Computed values

substitutional Ti on the Mo site at the (112)[1-10] symmetric tilt grain boundary of C11b MoSi₂, 1.22 solute atoms/nm²
functional: PBEsol
remark: not checked against measurements
most-stable-site segregation energy, bulk MoSi₂ same-site reference, negative when bound: -0.86 eV